| Compound | Symmetry | Case | Functional | Remark | Result |
|---|---|---|---|---|---|
| ferroelectric o-phase (Pca21) Hf0.5Zr0.5O2 (001) layer between two grounded W (110) contacts | - | 8 cation planes thick, ordered alloy, bcc W strained to fit the film, abrupt single-domain model, polarization counted from cubic fluorite, with Sr in place of all the outermost cations and 1 O removed for each outermost cation at its top interface | RPBE on r2SCAN+rVV10 geometries | not checked against measurements | polarisation-induced change in mean electron barrier Δφn (both interfaces, up state minus down state) 0.65 eV |
| a shorted capacitor of tetragonal (P4mm) PbTiO3 (001) on SrO-ended SrRuO3(001) and under Au(001) | - | 17 cation planes thick, ending in TiO2, cubic perovskite SrRuO3 and fcc Au strained to fit the film, abrupt single-domain model, polarized away from the top interface, planes counted from the interface that the polarization points away from | r2SCAN+rVV10 | not checked against measurements; the top electrode is strained by up to 5.7% | DOS(EF) of cation plane 7 1.4e-05 per eV per cation; DOS(EF) of cation plane 8 9.2e-06 per eV per cation; DOS(EF) of cation plane 9 1.2e-05 per eV per cation; DOS(EF) of cation plane 10 4.9e-05 per eV per cation; DOS(EF) of cation plane 11 0.00083 per eV per cation; DOS(EF) of cation plane 12 0.00045 per eV per cation |
| 4H-SiC(000-1) surface with each topmost C atom terminated by one H atom | - | etch step (*Si)3CH + CH3(g) → (*Si)3C• + CH4(g) (CH3• taking H), 0.98 nm² supercell | r2SCAN+rVV10 | this method missed its lab check on barriers; on the hexagonally stacked one of this polytype's two terraces; semilocal DFT tends to lower or remove radicals' barriers | Ea (from the adsorbed state) 0.29 eV; transition-state energy relative to the separated reactants 0.18 eV; backward activation energy Ea,b (adsorbed products as reference) 0.60 eV; ΔE_overall (maximum of later-state minus earlier-state energy, incl. desorption) 0.29 eV |
| Mn substituting for Ni at the (111) twin boundary in MnP-type NiSi | - | one solute atom per 1.14 nm² | RPBE | not checked against measurements | lowest segregation energy, referenced to a substitutional site in bulk NiSi (negative values favour segregation) -0.08 eV |
| ZnO(10-10) (wurtzite, P6_3mc, bare surface) | - | ligand transfer O* + SiF4 → O-SiF3* + F*, which hands F to a top Zn atom (originally bonded to 3 O), surface unit cell of 1.34 nm² | transition-state theory on HSE06-D3(BJ)//r2SCAN+rVV10 | not checked against measurements; a higher saddle may lie on the way; the saddle covers only a later part of the step | lg(k/s⁻¹) at 150 °C, reactant already adsorbed 6.6; lg(k/s⁻¹) at 250 °C, reactant already adsorbed 7.8; lg(k/s⁻¹) at 350 °C, reactant already adsorbed 8.7 |
| the reaction MoCp(CO)2(NO)* + O* → MoCp(CO)(NO)* + CO2* on Mo(110) precovered with 11.4 O per nm² | - | 1.75 nm² cell | harmonic transition-state theory on r2SCAN+rVV10//rev-vdW-DF2 | the same calculation in rev-vdW-DF2 missed its lab check on clean surfaces' barriers; the layer rearranges into a higher form than its reference, and a lower one may exist; the layer rearranges into a lower form than its reference; the layer has a lower arrangement that the search missed; may be too fast, as any rise to the separated fragments isn't counted | base-10 logarithm of the per-site forward rate constant in s⁻¹ at 200 °C and unit coverages -11.2; base-10 logarithm of the per-site forward rate constant in s⁻¹ at 300 °C and unit coverages -6.8; base-10 logarithm of the per-site forward rate constant in s⁻¹ at 400 °C and unit coverages -3.8 |
| atomic P on the Cu(100) surface | - | 1.7 P atoms/nm², most stable site | BEEF-vdW on rescaled rev-vdW-DF2 geometries | the same calculation in rev-vdW-DF2 missed its lab check on pure metals | adsorption energy of P relative to gas-phase PH3 − 3/2 H2 (negative = exothermic) -0.88 eV |
| CaF2 | Fm-3m | Y on Ca's site next to interstitial H, charge 0, C4v symmetry, local vibrational mode: the 2nd highest of 3, 2-fold degenerate | r2SCAN meta-GGA | - | H→D isotope shift of the defect's harmonic vibrational frequency -278.7 cm-1; harmonic isotopic frequency ratio ω_H/ωD (D substituted for the H atom of the defect) 1.379 |
| diamond-cubic Ge | Fd-3m, cubic | defect pair of C at a substitutional site and an interstitial F atom, at the measured lattice, charge +1, Cs symmetry, local vibrational mode: the highest of 4 | r2SCAN meta-GGA | - | fraction of the mode's kinetic energy localized on the defect's C atom 0.88; fraction of the mode's kinetic energy localized on the defect's F atom 0.06; mode KE fraction on one Ge (1.87 Å from defect F) 0.03; angle of the mode eigenvector to a ⟨111⟩ axis at the defect's carbon atom 17 degrees |
| non-crystalline Ga2O3 | - | Ga atom (bonded to 5 O at 1.89 to 2.02 Å) (the higher in coupling of 2 such), sample 5, generated by quenching, no defect introduced | r2SCAN meta-GGA | such values missed their lab check; a learned potential made the glass | gallium-71 quadrupolar coupling C_Q 16.1 MHz; quadrupolar asymmetry parameter ηQ 0.25 |
| NH2/NH-terminated β-Si3N4(0001) (6.0 and 6.0 nm⁻², respectively) | - | reaction N-H* + N-Sn(NMe2)3* → (N)2Sn(NMe2)2* + HNMe2 (later ligand exchange; following N-H* + Sn(NMe2)4 → N-Sn(NMe2)3* + HNMe2; the grafted Sn is bonded to one NH of the surface), 1.50 nm² surface cell | HSE06-D3(BJ)//r2SCAN+rVV10 with a ωB97M-V cluster correction | r2SCAN+rVV10 missed its lab check on barriers; may be largely strain | Ea 1.44 eV; reverse energy barrier from the product state before desorption 1.18 eV |
| a parallel bilayer of MgBr2 on ZrSe2 midway between AbC AbC and AbC BcA stacking | - | sites lettered from the bottom, anions in capitals, strained to a common lattice | HSE06-D3(BJ) on r2SCAN+rVV10 geometries | not checked against measurements; sensitive to the layer spacing, which this method didn't relax | ΔE relative to AbC AbC stacking 24.94 meV per unit cell |
| vacancy-compensated Si-doped Al0.75Sc0.25N in the layered hexagonal phase, kept flat, with 6.25% Si and 2.08% vacancies per cation site | - | epitaxial constraint: wurtzite-phase (0001), biaxial strain -1%, single quasirandom configuration, Al32Sc12Si3N48 | r2SCAN+rVV10 | - | effective number of nearest neighbors of Al 3.4; average bond distance of Al to its bonded neighbors 1.826 Å; effective number of nearest neighbors of Sc 4.2; average bond distance of Sc to its bonded neighbors 2.023 Å; effective number of nearest neighbors of Si 3.3; average bond distance of Si to its bonded neighbors 1.686 Å |
| Ir | Fm-3m, cubic | freestanding 5.01 nm thick membrane with (100) surface orientation, made, thickness of 26 atomic planes | r2SCAN meta-GGA | - | N(EF) 0.926 states/(eV atom) |
| hydroxylated alpha-phase Al2O3(0001) carrying 5.1 on-top OH and 5.1 bridging OH per nm² | - | etch step *Al + *OH + HI(g) → *Al-I + H2O(g) (HI turning OH into H2O), 1.37 nm² supercell | r2SCAN+rVV10 | not checked against measurements | ΣE(isolated products) − ΣE(isolated reactants) -0.25 eV; final-state energy relative to the separated reactants (products still adsorbed) -1.09 eV; E_des of the gaseous product 0.84 eV |
| Al8SbAs7 | F-43m, cubic | F substituting for Sb, ordered alloy | DD-RSH-CAM | - | d_min(F–Al), q = +2 1.89 Å; fluorine displacement from the lattice site in the +2 charge state 0.91 Å; d_min(F–Al), q = 0 1.85 Å; fluorine displacement from the lattice site in the 0 charge state 1.28 Å |
| 12.5 cat.% La + 6.25 cat.% Si co-doped tetragonal HfO2 (P42/nmc) with compensating O vacancies on 3.12% of O sites | - | zero pressure, one Hf26La4Si2O62 SQS | r2SCAN meta-GGA | the same calculation in r2SCAN+rVV10 missed its lab check; the tetragonal cell is distorted, and is tetragonal only on average | average clamped static dielectric constant 26.6; lowest principal static dielectric constant at constant strain 23.9; intermediate principal clamped static permittivity ε^S 27.7; largest principal static relative permittivity ε^S 28.2 |
| SiO2(101) (α-cristobalite, OSiMe3: 2.4 nm⁻², OH: 2.4 nm⁻²) | - | Cl atom (bonded to Sn; Cl-Sn 2.34 Å) of intact adsorbed SnCl4, surface coverage 0.61 nm⁻² | r2SCAN on r2SCAN+rVV10 geometries | one of several forms of this termination | ground-state partial charge on Cl from Bader analysis -0.55 e; q_Bader(Cl) with the core hole (hole charge included) 0.11 e; Bader electrons gained by the adsorbate upon core-hole creation (overestimates the charge transfer) 0.10 |
| a Ge vacancy near the interface of SiO2 on Si0.5Ge0.5(001) strained to Si | - | 2.0 Å into the Si0.5Ge0.5 from interface 2, at a site bonded to 1 Ge + 3 Si, Fermi level at the VBM of Si0.5Ge0.5, against Ge | r2SCAN meta-GGA | one site in one model; the defect moves or rebonds away from this site; includes a wider rearrangement of the stack; not converged with the cell's size; not checked against measurements | defect formation energy in charge state 0 2.16 eV; defect formation energy in charge state -1 2.85 eV |
| LiF(100) surface | - | reaction Li* + PEt3(g) → Li(PEt3)* at a top Li atom (originally bonded to 5 F), surface unit cell of 1.18 nm² | RPBE//r2SCAN+rVV10 | not checked against measurements | ΔE_rxn for the ligand-uptake step 0.23 eV |
| ZrN | Fm-3m | interstitial Os | PBEsol on r2SCAN geometries | not checked against measurements; it pushes an atom of N off its site | solution energy of Os relative to bulk Os 10.12 eV |
| rutile GeO2 | - | Ag substituting for Ge, charge 0, spin 1/2, about D2h symmetry, nucleus: Ge with 6 O at 1.82 to 1.92 Å, 3.48 Å from the atom with the most spin, mean of 4 alike | DD-PBE0 on HSE06 geometries | the isotropic part lacks core polarization | isotropic ⁷³Ge hyperfine constant 0.54 MHz; ⁷³Ge axial hyperfine parameter b (defined by A∥ = a + 2b) -0.39 MHz |
| hydroxylated bixbyite In2O3(111) surface with a bridging OH density of 3.4 nm⁻² | - | reaction O-H* + InMe2Cl → O-InMeCl* + CH4 (first ligand exchange), surface cell area 1.78 nm² | transition-state theory on r2SCAN+rVV10 | this method missed its lab check on barriers; a higher saddle may lie on the way | common logarithm of the rate constant in s⁻¹ for the adsorbed reactant to cross the barrier at 100 °C -3.3; common logarithm of the rate constant in s⁻¹ for the adsorbed reactant to cross the barrier at 200 °C 0.4; common logarithm of the rate constant in s⁻¹ for the adsorbed reactant to cross the barrier at 300 °C 2.9; common logarithm of the rate constant in s⁻¹ for the adsorbed reactant to cross the barrier at 400 °C 4.6 |
| bare Ta(110) | - | ordered monolayer of the phosphonic acid C11H23O3P (R-PO(OH)2 → RPO3H* + ½ H2, R = undec-10-enyl), 3.72 molecules per nm², 2 per cell | rev-vdW-DF2 | - | number of tail bonds in the gauche conformation 0 per cell; mean count of surface attachment bonds 3 per molecule; average O(molecule)–Ta(surface) bond distance 2.24 Å |
| Ge (Fd-3m) with Cd on 0.781% of the Ge sites (3.4×10²⁰ cm⁻³) | - | periodic array of neutral dopants, at the undoped r2SCAN lattice, no spin-orbit coupling, conduction band edge taken at L | r2SCAN meta-GGA | the same calculation in HSE06 missed its lab check | shift of the absorption edge to higher energy in the dopant-free host with the same number of holes in jellium 0.634 eV; m*_opt (undoped host + jellium, same hole concentration) 0.288 m₀; ħω_p (unscreened, undoped host with jellium background, equal hole density) 1.81 eV |
| wurtzite GaN | P63mc | B on Ga's site next to a vacancy of Ga, charge 0, C1 symmetry, local vibrational mode: the highest of 6 | r2SCAN meta-GGA | the ground state's spin is unsure | isotopic shift Δν in the harmonic approximation (¹⁰B relative to ¹¹B at the B atom of the defect) 20.9 cm-1; harmonic ¹⁴N → ¹⁵N isotope shift for an N atom 1.59 Å from the defect B atom -4.7 cm-1 |
| W(110) slab, initially bare, with Br surface coverage of 10.6 atoms per square nanometre | - | reaction 1/2 Br2(g) → Br(surface), surface unit cell of 0.85 nm² | RPBE//r2SCAN+rVV10 | r2SCAN+rVV10 missed its lab check | mean ΔE_rxn from zero up to this coverage -1.31 eV; avg. reaction energy, initial coverage 7.1 nm⁻², final coverage as stated -0.16 eV |
| wurtzite AlN | P6_3mc, hexagonal | defect pair of B substituting for Al and Y substituting for Al, charge +1, spin 1/2, about Cs symmetry, nucleus: Al with 4 N at 1.87 to 1.94 Å, 1.94 Å from the atom with the most spin | r2SCAN on HSE06 geometries | the isotropic part lacks core polarization | a_iso(²⁷Al) -23.4 MHz; axial part b of the aluminum-27 hyperfine interaction (A∥ = A_iso + 2b) 0.75 MHz |
| reaction Ru(cymene)(chd)* → Ru(chd)* + cymene* on Ru(10-15) precovered with 5.9 O per nm² | - | 1.69 nm² cell, chd: 1,3-cyclohexadiene, cymene: p-cymene | optB88-vdW//rev-vdW-DF2 | the same calculation in rev-vdW-DF2 missed its lab check on clean surfaces' barriers; the barrier may be far too high, as the path may not begin at the reactant's lowest pose; the layer rearranges into a higher form than its reference, and a lower one may exist; the search may have missed a lower arrangement of the layer; the path may rise further; only an estimate, as no saddle converged | apparent activation barrier, referenced to the gas-phase reactant -2.65 eV |
| monoclinic HfO2 | P2_1/c, monoclinic | defect pair of W substituting for Hf and a Hf vacancy defect, charge -3, spin 1/2, about C1 symmetry, nucleus: W with 7 O at 1.81 to 2.31 Å, part of the defect and with the most spin | DD-PBE0 on HSE06 geometries | transition-metal guests' couplings missed their lab check; the orbital term is left out, and may be large; the isotropic part lacks core polarization | axial part b of the tungsten-183 hyperfine interaction (A∥ = a_iso + 2b) -33.5 MHz |
| glassy Sc2O3 | - | one Ar atom | r2SCAN+rVV10 | not checked against measurements; a learned potential made the glass; in some cells a lower path may be missing, or what the saddle joins is unconfirmed, or the top is approximate, as no saddle converged, or the gas only turns or shifts at the saddle | permeation energy barrier ΔE_perm (top of the easiest pathway through the glass, with the free gas as zero), median value for 5 cells 4.84 eV; E_perm incl. ZPE (top of easiest path through the glass vs. free gas, median of 5 cells) 4.88 eV; median of ETS − E_min for diffusion over 5 cells (TS: highest point of the easiest path through the glass, min: lowest-energy site) 3.21 eV; diffusion activation barrier ED with zero-point vibrational energy (deepest well to the highest point on the easiest path through the amorphous matrix, median for 5 cells) 3.21 eV |
| SiH3CH3/CoSi2(111) (Si-terminated) with 3.4 EtCp/nm² preadsorbed | - | 1.49 nm² surface supercell | r2SCAN+rVV10//rev-vdW-DF2 | the same calculation in rev-vdW-DF2 missed its lab check on clean surfaces; the layer has a lower arrangement that the search missed | surface binding energy of the adsorbate, Eb (negative if bound) -0.32 eV |